First-principles data

HSE06 predicts that a neutral vacant Y site in MgYAu2 [P4/mmm, #123] (32-atom cell, from the pure elements) (remark: doubtful: it includes the strain energy of another functional's geometry) has a defect formation enthalpy ΔH_f of 2.06 eV.